[a calculation of effective masses (r2SCAN on HSE06's structure, without spin-orbit coupling)] Al1 Ga1 Sb2 (space group R3m): electron density-of-states effective mass = 0.07 m₀, m*_DOS,h = 1.04 m₀, avg. mh* = 0.33 m₀, minimum energy separation to the next conduction band for states near the CBM = 1.08 eV, electron effective mass in the lightest direction = 0.06 m₀, m*e along the heaviest axis = 0.11 m₀
[r2SCAN+rVV10] orthorhombic antiperovskite Sr3SiO: electron density-of-states effective mass = 0.27 m₀, m*_DOS,h = 0.46 m₀, minimum energy separation to the next conduction band for states near the CBM = 0.01 eV, electron effective mass in the lightest direction = 0.13 m₀, m*e along the heaviest axis = 0.41 m₀, absolute CBM offset between spin channels = 0.00 eV
[DFT-r2SCAN] hafnium tungstate (HfW2O8) (space group C2/c): electron density-of-states effective mass = 4.60 m₀, m*_DOS,h = 6.08 m₀, minimum energy separation to the next conduction band for states near the CBM = 0.00 eV, electron effective mass in the lightest direction = 1.96 m₀, m*e along the heaviest axis = 4.61 m₀, absolute CBM offset between spin channels = 0.00 eV
[a calculation of effective masses (r2SCAN on HSE06+D3's structure, without spin-orbit coupling)] α-zinc dichloride: electron density-of-states effective mass = 0.44 m₀, m*_DOS,h = 3.72 m₀, avg. mh* = 2.01 m₀, minimum energy separation to the next conduction band for states near the CBM = 2.08 eV, electron effective mass in the lightest direction = 0.45 m₀, m*e along the heaviest axis = 0.45 m₀
[r2SCAN+rVV10] Cd1 Ge2 I6 (space group P-31m): electron density-of-states effective mass = 1.16 m₀, m*_DOS,h = 1.98 m₀, minimum energy separation to the next conduction band for states near the CBM = 0.63 eV, electron effective mass in the lightest direction = 0.42 m₀, m*e along the heaviest axis = 1.16 m₀, absolute CBM offset between spin channels = 0.00 eV
[r2SCAN+rVV10] F6 In1 Sc1 (space group R-3): electron density-of-states effective mass = 0.69 m₀, m*_DOS,h = 22.41 m₀, minimum energy separation to the next conduction band for states near the CBM = 1.04 eV, electron effective mass in the lightest direction = 0.67 m₀, m*e along the heaviest axis = 0.72 m₀, absolute CBM offset between spin channels = 0.00 eV
[a calculation of effective masses (r2SCAN on HSE06+D3's structure, without spin-orbit coupling)] silicon(IV) selenide (SiSe2) (space group I-42d): electron density-of-states effective mass = 0.53 m₀, m*_DOS,h = 2.76 m₀, avg. mh* = 1.01 m₀, minimum energy separation to the next conduction band for states near the CBM = 0.12 eV, electron effective mass in the lightest direction = 0.37 m₀, m*e along the heaviest axis = 0.53 m₀
[a calculation of effective masses (r2SCAN on HSE06's structure, without spin-orbit coupling)] strontium diazide (Sr(N3)2) (space group Fddd): electron density-of-states effective mass = 1.02 m₀, m*_DOS,h = 18.42 m₀, avg. mh* = 5.34 m₀, minimum energy separation to the next conduction band for states near the CBM = 0.57 eV, electron effective mass in the lightest direction = 0.58 m₀, m*e along the heaviest axis = 2.82 m₀
[DFT-r2SCAN] O8 Pb1 Sn3 (space group P3_221): electron density-of-states effective mass = 0.34 m₀, m*_DOS,h = 7.56 m₀, minimum energy separation to the next conduction band for states near the CBM = 1.19 eV, electron effective mass in the lightest direction = 0.31 m₀, m*e along the heaviest axis = 0.38 m₀, absolute CBM offset between spin channels = 0.00 eV
[DFT-r2SCAN] lutetium sesquiselenide (Lu2Se3) (space group Fddd): electron density-of-states effective mass = 0.90 m₀, m*_DOS,h = 1.22 m₀, minimum energy separation to the next conduction band for states near the CBM = 0.00 eV, electron effective mass in the lightest direction = 0.34 m₀, m*e along the heaviest axis = 0.42 m₀, absolute CBM offset between spin channels = 0.00 eV
[r2SCAN+rVV10] Bi2 O1 Sr4 (space group I4mm): electron density-of-states effective mass = 0.30 m₀, m*_DOS,h = 0.85 m₀, minimum energy separation to the next conduction band for states near the CBM = 0.25 eV, electron effective mass in the lightest direction = 0.19 m₀, m*e along the heaviest axis = 0.91 m₀, absolute CBM offset between spin channels = 0.00 eV
[a calculation of effective masses (r2SCAN on HSE06's structure, without spin-orbit coupling)] Zn8Te7S (space group F-43m): electron density-of-states effective mass = 0.16 m₀, m*_DOS,h = 1.60 m₀, avg. mh* = 0.54 m₀, minimum energy separation to the next conduction band for states near the CBM = 1.06 eV, electron effective mass in the lightest direction = 0.17 m₀, m*e along the heaviest axis = 0.17 m₀
[r2SCAN+rVV10] K1 O2 Sn1 (space group P2_1/c): electron density-of-states effective mass = 0.93 m₀, m*_DOS,h = 3.30 m₀, minimum energy separation to the next conduction band for states near the CBM = 0.13 eV, electron effective mass in the lightest direction = 0.68 m₀, m*e along the heaviest axis = 1.76 m₀, absolute CBM offset between spin channels = 0.00 eV
[r2SCAN+rVV10] Ag2 Cd1 Ge1 S4 (space group Pmn2_1): electron density-of-states effective mass = 0.17 m₀, m*_DOS,h = 1.21 m₀, minimum energy separation to the next conduction band for states near the CBM = 1.12 eV, electron effective mass in the lightest direction = 0.17 m₀, m*e along the heaviest axis = 0.19 m₀, absolute CBM offset between spin channels = 0.00 eV
[r2SCAN+rVV10] Bi2 Sn2 Te5 (space group P-3m1): electron density-of-states effective mass = 0.49 m₀, m*_DOS,h = 0.35 m₀, minimum energy separation to the next conduction band for states near the CBM = 0.12 eV, electron effective mass in the lightest direction = 0.16 m₀, m*e along the heaviest axis = 0.65 m₀, absolute CBM offset between spin channels = 0.00 eV
[r2SCAN, without spin-orbit coupling, at 300 K] Cu3 S2 Se2 V1 (space group Cmm2): electron density-of-states effective mass = 3.64 m₀, m*_DOS,h = 1.11 m₀
[DFT-r2SCAN] I2 Lu2 Si1 (space group R-3m): electron density-of-states effective mass = 1.73 m₀, m*_DOS,h = 2.02 m₀, minimum energy separation to the next conduction band for states near the CBM = 2.62 eV, electron effective mass in the lightest direction = 0.23 m₀, m*e along the heaviest axis = 8.22 m₀, absolute CBM offset between spin channels = 0.00 eV
[r2SCAN, without spin-orbit coupling, at 300 K] MgHfN2 (space group I41/amd): electron density-of-states effective mass = 0.38 m₀, m*_DOS,h = 1.37 m₀
[a calculation of effective masses (r2SCAN on HSE06's structure, without spin-orbit coupling)] O8 Sn1 Ti3 (space group Immm): electron density-of-states effective mass = 1.42 m₀, m*_DOS,h = 2.01 m₀, avg. mh* = 1.95 m₀, minimum energy separation to the next conduction band for states near the CBM = 0.14 eV, electron effective mass in the lightest direction = 0.73 m₀, m*e along the heaviest axis = 5.73 m₀
[DFT-r2SCAN] cubic gallium(III) phosphide: electron density-of-states effective mass = 1.30 m₀, m*_DOS,h = 1.39 m₀, minimum energy separation to the next conduction band for states near the CBM = 0.18 eV, electron effective mass in the lightest direction = 0.34 m₀, m*e along the heaviest axis = 0.34 m₀, absolute CBM offset between spin channels = 0.00 eV; vs measured: electron mass = 0.25 m_e (n-type, cyclotron mass, B along [100], pulsed-field cyclotron resonance)
[r2SCAN+rVV10] zirconium(IV) molybdate (ZrMo2O8) (space group P-31c): electron density-of-states effective mass = 2.03 m₀, m*_DOS,h = 12.13 m₀, minimum energy separation to the next conduction band for states near the CBM = 0.00 eV, electron effective mass in the lightest direction = 0.72 m₀, m*e along the heaviest axis = 5.87 m₀, absolute CBM offset between spin channels = 0.00 eV
[DFT-r2SCAN] strontium hafnium oxide (SrHfO3) (space group Pnma): electron density-of-states effective mass = 0.88 m₀, m*_DOS,h = 9.93 m₀, minimum energy separation to the next conduction band for states near the CBM = 0.01 eV, electron effective mass in the lightest direction = 0.52 m₀, m*e along the heaviest axis = 0.93 m₀, absolute CBM offset between spin channels = 0.00 eV
[DFT-r2SCAN] As1 Mg1 P1 Sn1 (space group I2_12_12_1): electron density-of-states effective mass = 0.13 m₀, m*_DOS,h = 0.89 m₀, minimum energy separation to the next conduction band for states near the CBM = 0.45 eV, electron effective mass in the lightest direction = 0.14 m₀, m*e along the heaviest axis = 0.14 m₀, absolute CBM offset between spin channels = 0.00 eV
[r2SCAN+rVV10] Bi1 Mg2 Na3 O6 (space group C2/m): electron density-of-states effective mass = 0.48 m₀, m*_DOS,h = 8.00 m₀, minimum energy separation to the next conduction band for states near the CBM = 4.41 eV, electron effective mass in the lightest direction = 0.45 m₀, m*e along the heaviest axis = 0.60 m₀, absolute CBM offset between spin channels = 0.00 eV